Computed values

| Formula | Symmetry | Theory | Remark | Total magnetic moment per atom [Bohr magnetons per atom] |
|---|---|---|---|---|
| WTc2Si | Fm-3m | r2SCAN+rVV10 | - | 0.00 |
| PdRhTe2 | P-3m1 | r2SCAN | - | 0.00 |
| BaY2Au3Ge3 | P3m1 | PBE | - | 0.00 |
| NdNiGe | Pnma | r2SCAN | 4f moments left out | 0.00 |
| Mg2ZnCl6 | Cm | r2SCAN | - | 0.00 |
| BaGa2SiTe6 | I222 | r2SCAN+rVV10 | - | 0.00 |
| CsLuCdTe3 | Cmcm | r2SCAN+rVV10 | - | 0.00 |
| Mg2Ti2C | P-3m1 | r2SCAN | - | 0.00 |